{"formula": "rhombohedral In₂CTe", "sg": "#160", "case": "+1% biaxial strain in the (0001) plane", "xc": "PW91", "density of states within about 0.2 eV of the Fermi energy [states/eV per atom]": 0.015}